Simulation summary

HfCuSi$_2$ (P4/nmm, No. 129), +2.4% isotropic strain within the (001) plane
functional: WC
density of states within about 0.2 eV of the Fermi level: 0.420 states/eV per atom

Zr$_2$InN (P6$_3$/mmc, No. 194), +2% isotropic strain within the (11-20) plane
functional: optB86b-vdW
density of states within about 0.2 eV of the Fermi level: 0.428 states/eV per atom

Zr2N2Te (P63/mmc), at 15 GPa
functional: r2SCAN-L
density of states within about 0.2 eV of the Fermi level: 0.061 states/eV per atom

LaCo$_2$Ge$_2$ (I4/mmm, No. 139)
functional: r2SCAN+SOC
density of states within about 0.2 eV of the Fermi level: 0.702 states/eV per atom

NbSnS$_2$Se$_2$ (P-3m1, No. 164), biaxially strained by +2.4% in the (0001) plane, cell otherwise fixed
functional: SG4
density of states within about 0.2 eV of the Fermi level: 0.418 states/eV per atom

SrLaO$_4$ (Cm, No. 8)
functional: HSE06
remark: doubtful: a missing or small moment may come from starting with too little spin, or none
density of states within about 0.2 eV of the Fermi level: 0.447 states/eV per atom

Ru$_2$Ni (I4/mmm, No. 139), using the Ru$_2$Pt cell parameters
functional: HSE06
density of states within about 0.2 eV of the Fermi level: 0.893 states/eV per atom
mean Fermi velocity: 4.821 10⁵ m/s

CaCo$_2$Si$_2$ (I4/mmm, No. 139), +2% uniaxial deformation along [110]
functional: BEEF-vdW
density of states within about 0.2 eV of the Fermi level: 0.502 states/eV per atom
energy relative to the unstrained cell: 3.939 meV/atom
uniaxial stress, positive in tension: 4.037 GPa

SrLaAg$_2$Si$_2$ (P-3m1, No. 164), using the SrLaAg$_2$Ge$_2$ cell parameters
functional: LDA
density of states within about 0.2 eV of the Fermi level: 0.693 states/eV per atom

Al$_2$PAs (R-3m, No. 166), +2.4% isotropic strain within the (0001) plane
functional: PBEsol
density of states within about 0.2 eV of the Fermi level: 0.341 states/eV per atom
energy relative to the unstrained cell: 8.243 meV/atom
mean in-plane stress, positive in tension: 3.227 GPa

Ra$_2$LaMoO$_6$ (Fm-3m, No. 225), -1.5% isotropic strain within the (001) plane
functional: LDA
density of states within about 0.2 eV of the Fermi level: 0.376 states/eV per atom

ZrV2S4Se2 (P-3m1), -2.25% biaxial strain in the (0001) plane
functional: rVV10
density of states within about 0.2 eV of the Fermi level: 0.396 states/eV per atom
spin polarisation near the Fermi level: 52.95 %
largest spin moment on one atom: 1.026 μB
energy relative to the unstrained cell: 9.130 meV/atom
mean in-plane stress, positive in tension: -3.225 GPa